Computed values

We ran hybrid DFT (HSE06) on Li on Ca's site in CaB5O8(OH)·H2O (P21/c) (remark: further charges may be stable) and found that its transition level ε(0/-1) measured from the VBM is 0.63 eV and its transition level ε(0/-1) measured down from the CBM is 6.69 eV.

We ran r2SCAN with HSE06 band edges on a vacant Ti site in pyrochlore thulium titanate (remark: 4f levels left out) and found that its transition level ε(+1/0) measured from the VBM is 1.58 eV, its transition level ε(+1/0) measured down from the CBM is 2.83 eV, its transition level ε(0/-4) measured from the VBM is 1.71 eV and its transition level ε(0/-4) measured down from the CBM is 2.70 eV.

We ran hybrid DFT (HSE06) on Mg replacing La in LaPS4 (I4_1/acd, #142) (8a (0, 0.25, 0.38)) (remark: further charges may be stable) and found that its transition level ε(+1/-1) measured from the VBM is 0.79 eV and its transition level ε(+1/-1) measured down from the CBM is 2.75 eV.

We ran r2SCAN+rVV10 with HSE06 band edges on Br on Se's site in rock-salt PbSe (Fm-3m) (in the growth that favours it most) (remark: further charges may be stable) and found that its formation energy (charge +1, Fermi level at VBM) is -0.44 eV and its formation energy (charge 0, Fermi level at VBM) is 0.28 eV.

When a N interstitial in Al2Ca3N4 (C2/c, #15) is calculated with r2SCAN with HSE06 band edges, the emission bandwidth at 300 K for electron capture by a center of charge 0 is 0.63 eV.

When the (10-10) face of CrGe3La (P6_3/mmc, #194) (Ge termination above La) is calculated with DFT (r2SCAN), the isotropic part of the surface stress tensor (positive for tension) is 2.8 N/m.

When the (10-10) face of Bi3Ca5O12 (P-62m, #189) (O termination above O and CaBi) is calculated with DFT (r2SCAN), the isotropic part of the surface stress tensor (positive for tension) is 0.7 N/m.

When Mn replacing Y in cubic yttrium oxide (Ia-3, #206) (8a (0, 0, 0)) is calculated with r2SCAN with HSE06 band edges, the number of unpaired spins in charge state +1 is 3, the number of unpaired spins in charge state 0 is 4 and the number of unpaired spins in charge state -1 is 5.